HSE06-D3(BJ)//r²SCAN+rVV10 predicts that the reaction Ti(NMe2)2* + F* + HNMe2(g) → Ti(NMe2)3* + HF(g) at a top Ti atom (originally bonded to 4 O and 2 F) on fluorinated anatase TiO2(101), with 10.3 F per nm² (1.16 nm² cell) (remark: not checked against measurements; a state may be metastable) has a ΔE_uptake of the ligand of 1.92 eV.

r²SCAN + T-matrix predicts that Fe on Si's site in 4H-SiC [P63mc] (4H polytype, hexagonal (h) Si site, neutral) (remark: not checked against measurements) has a lowest resonance frequency of phonon scattering from scattering phase shifts, sharp and broad resonances alike of 7.3 THz.

r²SCAN predicts that a Ga atom (neighbours O at 1.80, 1.86 and 1.94 Å; H at 1.55 Å; nearest metal Ga at 2.84 Å; 1.55 Å from the defect) at interstitial H (charge -1; as H on metal; nearest metals Ga at 1.5 Å, Zn at 2.1 Å, Ga at 2.5 Å, Ga at 2.8 Å and Ga at 2.9 Å) in amorphous gallium zinc oxide with an atomic Ga:Zn ratio of 5:1 (remark: not checked against measurements; a learned potential made the glass; usually not the lowest form at this charge; without the cell's charged background, about 0.2 eV higher per unit of positive charge; with the core hole its sign may differ) has an initial-state contribution to the Ga 1s binding energy shift from the average over Ga atoms in the defect-free film of -0.17 eV and an initial-state gallium 1s core-electron binding energy minus that of the same atom without the defect of -0.47 eV.

r²SCAN ΔSCF on r²SCAN+rVV10 geometries predicts that a surface Cu atom (bonded to 2 H and 8 Cu; 0.1 Å above the adsorbate-free surface's top heavy atom) beside the adsorbed product of the step H2 → H* + H* (H2 dissociates at a bond to H) on bare Cu(100) (coverage 0.99 per nm²) (remark: the product may have lower forms) has a Cu 2p3/2 BE (vs. EF, one-point calibration to experiment) of 932.79 eV, a ΔEB(Cu 2p3/2) relative to the substrate line of -0.01 eV, a Cu 2p3/2 CLS in the initial-state approximation, relative to the substrate peak of -0.21 eV and a final-state term of ΔEB(Cu 2p3/2) relative to the substrate peak of 0.20 eV.

ωB97X-D3(BJ) predicts that the gas-phase reaction CoCp(CO)2 + SiF(OSiH3)3 → CoF(CO)2 + Si(OSiH3)3(cyclo[CHCHCHCHCH]) (second reactant: a molecular model of a fluoride; surface modeled: silica) (remark: another of the model's groups binds in the highest saddle, which may lie too low) has a relative entropy ΔS of the singlet TS in step 1 of 2 at 298 K and 1 bar (separated reactants as zero) of -237.9 J/(mol K) and a ZPE correction to the TS enthalpy relative to the isolated reactants (singlet surface, step 1 of 2) of 1.5 kJ mol⁻¹.

LAK on r²SCAN geometries gives a Ga atom (bonded to 4 O; 3.49 Å from the defect) at an O vacancy holding one H (charge -1; as H on metal; the missing O was bonded to 1 In and 2 Ga; nearest metals In at 1.8 Å, Ga at 1.8 Å, Ga at 2.4 Å, Ga at 3.2 Å and Ga at 3.3 Å) in amorphous In-Ga-Zn-O (In:Ga:Zn = 1:4:1) (remark: such values missed their lab check; a learned potential made the glass; metals trap two of the electrons, and in HSE06 such forms are almost never as stable as charge +1) a ⁷¹Ga quadrupole coupling constant (C_Q) of 14.5 MHz.

PBEsol predicts that S at the Σ9 (114)[1-10] symmetric tilt grain boundary in fcc Ir (0.8 solute atoms per nm²) (remark: the same calculation in r2SCAN missed its lab check; a lower structure may exist) has an E_seg at the most stable site (reference: most stable site in bulk Ir, negative = bound) of -1.69 eV.

HSE06 predicts that an Al-vacancy defect near the interface of pseudomorphically strained Al0.5Ga0.5N on GaN(0001) (6.0 Å into the Al0.5Ga0.5N from interface 2, the N face, (000-1), of GaN against Al0.5Ga0.5N, at a site bonded to 4 N, Fermi level at the VBM of GaN, against fcc Al) (remark: one site in one model; the defect moves or rebonds away from this site; not converged with the cell's size; a hybrid's energy for a metal is a doubtful reference; not checked against measurements) has an E_f (q = +4) of 7.80 eV and an E_f (q = +3) of 7.65 eV.

r²SCAN+rVV10 predicts that Pt(MeCp)Me3 adsorbed on GaN(0001), with NH2 on three in four of the top Ga atoms and NH3 on the rest (coverage 0.95 per nm², intact) (remark: the slab has an unscreened polarization field) has a Q_Bader(adsorbate), net of -0.01 e and an adsorption-induced vacuum level shift of -0.17 eV.

transition-state theory on rev-vdW-DF2//r²SCAN+rVV10 gives the etch step (*N)2SiF2 + HF(g) + HF(g) → (*N)SiF3 + *NH + HF(g) (HF breaking the Si-N back bond, with a second HF as the proton's relay; once the site has reacted with 1 HF) on non-crystalline Si3N4 with surface concentrations [NH2] = 4.3 nm⁻² and [NH] = 4.3 nm⁻² (at the Si that starts bonded to F at 1.59, F at 1.61, N at 1.73 and N at 1.75 Å, whose 1.73 Å bond breaks, 1.16 nm² cell) (remark: r2SCAN+rVV10 missed its lab check on barriers; a higher saddle may lie on the way; a proton is already shared or passed in the adsorbed state; its edge-sharing tetrahedra may be unusually reactive; one patch of a glass that a learned potential made; one site of one small amorphous model; the surface is metastable, as it has a lower form) a log10 k (k in s⁻¹, reaction from the adsorbed state, 25 °C) of -12.8, a log10 k (k in s⁻¹, reaction from the adsorbed state, 250 °C) of -1.9 and a log10 k (k in s⁻¹, reaction from the adsorbed state, 600 °C) of 3.9.

PBE0-D3(BJ) on r²SCAN+rVV10 geometries predicts that the reaction Si-C + HCl → Si-Cl + H-C of one molecule with one Si-C bond in hydrogenated amorphous silicon carbide (SiC:H) with 42% H (modelled as Si40C44H60) (at one 1.89 Å bond picked for a low product, with the attacked Si bonded to 4 C, and the leaving C to 1 H and 3 Si at angles of 84°, 113° and 116° to the bond) (remark: the same calculation in r2SCAN+rVV10 missed its lab check on reaction energies; the glass is a bond-switching model) has an energy change on reaction, starting from the free gas and the gas-free glass (negative when favoured) of -1.68 eV.

LAK on r²SCAN geometries gives a Zn atom (bonded to 4 O; 3.63 Å from the defect) at an O vacancy (charge +2; the missing O was bonded to 1 Ga and 2 Zn; nearest metals Zn at 2.0 Å, Zn at 2.7 Å, Ga at 2.7 Å, Zn at 2.8 Å and Zn at 3.0 Å) in amorphous gallium zinc oxide with an atomic Ga:Zn ratio of 1:5 (remark: such values missed their lab check; a learned potential made the glass; includes a lasting rearrangement of the glass) a ⁶⁷Zn quadrupole coupling constant (C_Q) of 41.5 MHz.

LAK ΔSCF on r²SCAN geometries gives an O atom (bonded to 1 Mg at 2.06 Å and 3 Zr at 2.10 to 2.30 Å; bonded to the added Mg; 4.4 Å into the monoclinic ZrO2(010) from the electrode's outer plane) at Mg on Zr's site (3.2 Å into the monoclinic ZrO2(010) from the electrode's outer plane) in a stack of O-enriched TiN(001)/monoclinic ZrO2(010)/TiN(001) heterostructure (O excess of 5.5 nm⁻²) (remark: atoms' shifts narrowly missed their lab check; one small model of the interface; includes a wider rearrangement of the stack) a XPS binding-energy shift of O 1s from the same atom's defect-free value of -0.16 eV.

r²SCAN gives an O atom (bonded to 1 In and 3 Zn; 3.92 Å from the defect) at interstitial H (charge +1; as a hydroxyl; nearest metals Zn at 2.3 Å, Ga at 2.5 Å, Ga at 2.6 Å, In at 2.6 Å and In at 2.9 Å) in amorphous In-Ga-Zn oxide (In:Ga:Zn = 2:1:3) (remark: such values missed their lab check; a learned potential made the glass) a ¹⁷O quadrupolar coupling constant C_Q of 0.99 MHz and a quadrupolar asymmetry parameter ηQ of 0.69.

PBEsol ΔSCF on r²SCAN+rVV10 geometries predicts that a C atom (bonded to 2 H, C and S) of intact adsorbed EtSH on hydroxylated (0001) slab of wurtzite ZnO (bridging OH: 5.6 nm⁻²) (coverage 0.92 per nm²) (remark: not checked against measurements; the slab has an unscreened polarization field; at best metastable, as a reacted form is lower; a bond of the surface opens) has a C 1s BE shift from C bonded to 2 H, C and S in gaseous EtSH of -2.22 eV.

RPBE predicts that a 5-atom Sn cluster on bare CoSi2(111), ending in a Si-Co-Si trilayer (unreacted with the surface) (remark: the same calculation in r2SCAN+rVV10 missed its lab check; a larger cell may hold a lower, longer shape) has an energy change on going from the flat-lying to the heaped or upright form of 0.88 eV.

r²SCAN-D4/SMD//B3LYP-D4 predicts that aqueous-phase Si–N bond breaking by HF in silicon nitride modeled by the Si(NH2)3-NH2 cluster (no further explicit waters, etchant at 1 mol/L, associative path) (remark: this method missed its lab check; the change with temperature is unreliable; ωB97M-V's Si-N barriers are far below those from measured etch rates) has a log10(k_Eyring/s⁻¹) per bond at 80 °C with 1 mol/L etchant of 7.0.

HISS predicts that P on Ge's site with added H near the interface of pseudomorphic Si0.5Ge0.5 on Si(001) (3.5 Å into the Si0.5Ge0.5 from interface 1) (remark: one site in one model; shallow levels aren't counted; the passivant doesn't stay bonded at the defect) has an equilibrium charge state with EF = E_VBM of Si0.5Ge0.5 of 2 e and a thermodynamically stable charge state at EF = E_CBM in Si0.5Ge0.5 of 0.00 e.

HSE06-D3(BJ)//r²SCAN+rVV10 with a ωB97M-V cluster correction predicts that the etch step (*Ge)Ge(OH)3 + H2O(g) + NH3(g) → *GeH + Ge(OH)4(g) + NH3(g) (H2O breaking the last Ge-Ge back bond, with NH3 as the proton's relay; once the site has reacted with 2 H2O) on Ge(100)-(2×1), with one H on each dimer atom (1.28 nm² cell) (remark: r2SCAN+rVV10 missed its lab check on barriers; may include the relief of strain in an etched pit) has an E(TS) − E(adsorbed products) of 0.53 eV.

RPBE on r²SCAN+rVV10 geometries predicts that a shorted capacitor of wurtzite Al0.67Sc0.33N (0001) on Pt(111) and under Nb-ended NbN(111) (8 cation planes thick, ordered alloy with zigzag chains of the rarer cation, fcc Pt and rock-salt NbN strained to fit the film, abrupt single-domain model, at the top electrode) (remark: the same calculation in r2SCAN+rVV10 missed its lab check; the top electrode is strained by up to 5.0%; a band edge is near the Fermi level in r2SCAN+rVV10, so carriers may spill into the film; includes any change in the interface's bonding) has a Φn(P away from electrode) − Φn(P toward electrode) of 0.96 eV.

ωB97M-V//ωB97X-D3(BJ) predicts that the dissociation of gas-phase TeH(NiPr2)⁺ into Te(NiPr2)⁺ and H (remark: not checked against measurements; a ground state's spin is unsure; spin-contaminated; the ion is at best metastable) has a D(0 K) of 2.47 eV.

B2GP-PLYP-D3(BJ)//ωB97X-D3(BJ) gives gaseous AlMe2(hmds) (name: (bis(trimethylsilyl)amido)dimethylaluminium) (remark: not checked against measurements; the ion is at best metastable) an EA_ad of -0.05 eV and a VDE (anion) of 1.06 eV.

PBEsol on HSE06 geometries predicts that bismuth replacing silicon (BiSi) in sinoite (Si2N2O) (charge -2, spin 1/2, about C1 symmetry) (remark: this charge is never the stable one) has a combined contribution of all bismuth atoms to the net spin magnetisation of 0.51 electrons, a combined contribution of all nitrogen atoms to the net spin magnetisation of 0.32 electrons, a combined contribution of all oxygen atoms to the net spin magnetisation of 0.11 electrons and a combined contribution of all silicon atoms to the net spin magnetisation of 0.06 electrons.

r²SCAN+rVV10 predicts that polar orthorhombic (Pca21) Hf0.5Zr0.5O2 with Ho on 18.8% of the cation sites and compensating vacancies on 4.69% of the O sites (stress-free, one quasi-random Hf13Zr13Ho6O61 cell) (remark: not checked against measurements; the polar phase is strongly distorted; a more distorted form of the stress-free polar phase is lower; 4f levels left out) has a calculated bandgap (counting any defect levels) of 4.21 eV.